DFT results

Crystal	Symmetry	Case	Method	Remark	Maximum zone-center phonon frequency (no LO-TO splitting) [cm^-1]
Mg4H7F	Amm2	-0.5% uniaxial strain along [010]	DFT-PBEsol	without LO-TO splitting	1478
Ag4AsI	I4/mmm	-	DFT (LDA)	without LO-TO splitting	221
hcp Au	P63/mmc	-	SevenNet-0 (machine-learned potential)	without LO-TO splitting	110
Pd3Ir	Pm-3m	-	DFT-PBE	without LO-TO splitting	217
Sr2Tl2NP	Pmmm	-	PET-OMat-S (machine-learned potential)	without LO-TO splitting	400
cubic K3Bi	Fm-3m	-	DFT-PBEsol	without LO-TO splitting	112
rock-salt ZrN	-	-	DFT-r2SCAN	without LO-TO splitting	488
ordered In2S2.5Se0.5	C2	+0.5% uniaxial strain along [100]	DFT (LDA)	without LO-TO splitting	336